Calculated properties

Within PET-OMat-S (machine-learned potential), orthorhombic Zr₃Mn₂Cu (space group Cmmm) (remark: without LO-TO splitting) is found to have a highest zone-center phonon of 209 cm-1.
monoclinic NiAu₆In₂ (space group C2/m) was studied in SevenNet-l3i5 (machine-learned potential) (remark: without LO-TO splitting), where its highest zone-center phonon equals 140 cm-1.
Within r2SCANh, rhombohedral ScSiSe₃ (space group R3̄) is found to have a computed band gap of 2.1 eV.
Ca4P2ClI (space group R-3m) was studied in r²SCAN, where its formation energy equals -1.8 eV/atom.
Within r²SCAN, rhombohedral IrCu₆ (space group R3̄m) (+1% uniaxial strain along [0001], other dimensions held) is found to have a density of states within about 0.2 eV of the Fermi level of 0.379 states/eV per atom, an energy relative to the unstrained cell of 1.050 meV/atom and a uniaxial stress, positive in tension of 3.188 GPa.
NbAs (space group I41md) was studied in PBEsol, where its shear modulus (Hill average) equals 95.37 GPa, its Young's modulus (Hill average) equals 242.6 GPa, its elastic constant C11 equals 290.8 GPa, its elastic constant C12 equals 154.8 GPa, its elastic constant C13 equals 122.1 GPa and its elastic constant C33 equals 235.3 GPa.
Within r²SCAN, PtPdSb4 (space group Fd-3m) is found to have a volume of 24 Å³/atom.
Within PBEsol, hexagonal MoAu₇ (space group P6̄m2) is found to have a density of 18.20 g/cm³, a mean distance to the nearest neighbour of 2.821 Å, a lattice constant a of 5.755 Å, a lattice constant c of 4.690 Å and a mean distance from the Au site to its 12 nearest neighbours of 2.878 Å.
Within rSCAN, orthorhombic vanadium pentoxide (space group Pmmn) (+4.5% shear strain between [001] and [010]) is found to have a hole mass (harmonic mean over directions) of 2.513 m_e.
Experiment gives V2O4 (P21/c) a formation enthalpy of -344 kcal/mol (298 K). cubic VO₂ (vanadium dioxide) (space group Fm3̄m) was studied in r²SCAN, where its formation energy equals -2.3 eV/atom.
SbSO (space group I4/mmm) was studied in r²SCAN, where its density of states within about 0.2 eV of the Fermi level equals 0.064 states/eV per atom.
Ta3NbRu3Co (space group Amm2) was studied in MACE-MPA-0 (machine-learned potential), where its formation energy equals -0.3 eV/atom.